Calculated properties

With HSE06, we obtain for C<sub>8</sub>H<sub>6</sub>O<sub>5</sub>Zn (C2/c) a computed minimum direct energy gap of 4.06 eV and a computed electronic band gap E<sub>g</sub> with SOC included of 4.05 eV.

With GW (G₀W₀@r²SCAN), we obtain for TaVF<sub>6</sub> (R-3m) a computed minimum direct energy gap of 3.12 eV, an absolute energy difference between the majority- and minority-spin VBMs of 0.32 eV, an absolute energy difference between the majority- and minority-spin CBMs of 0.51 eV, a spectral weight of the quasiparticle peak at the VBM of 0.69 and a Z<sub>CBM</sub> of 0.70.

With HSE06, we obtain for Tl<sub>2</sub>SnO<sub>3</sub> (Pnma) a computed minimum direct energy gap of 1.97 eV, a computed electronic band gap E<sub>g</sub> with SOC included of 1.68 eV and a computed smallest same-k valence-to-conduction gap with SOC of 1.84 eV.

With HSE06, we obtain for K<sub>2</sub>HfCl<sub>6</sub> (P2<sub>1</sub>/c) a computed minimum direct energy gap of 5.59 eV, a computed electronic band gap E<sub>g</sub> with SOC included of 5.53 eV and a computed smallest same-k valence-to-conduction gap with SOC of 5.53 eV.

With HSE06, we obtain for C<sub>3</sub>H<sub>11</sub>N<sub>11</sub>O<sub>3</sub> (P-1) a computed minimum direct energy gap of 4.43 eV and a computed electronic band gap E<sub>g</sub> with SOC included of 4.34 eV.

With HSE06, we obtain for NiFeO(PO4) (Pnma) a computed minimum direct energy gap of 3.56 eV.

With HSE06, we obtain for MgVO(PO<sub>4</sub>) (P-1) a computed minimum direct energy gap of 2.59 eV.

With HSE06, we obtain for Tl2Ba2CuO6 (I4/mmm) a computed minimum direct energy gap of 1.32 eV.